| Compound | Symmetry | Theory | Result |
|---|---|---|---|
| Ca1 Ge2 Ru2 | I4/mmm, No. 139 | r2SCAN | phonon cutoff energy 35 meV |
| Ag1 Ca1 P1 | Pnma, No. 62 | r2SCAN | root-mean-square displacement of phosphorus atoms along a at 298 K 0.088 Å; P rms displacement from equilibrium along b, ⟨u_b²⟩^(1/2), at 298 K 0.082 Å; P c-axis RMS displacement at 298 K 0.086 Å |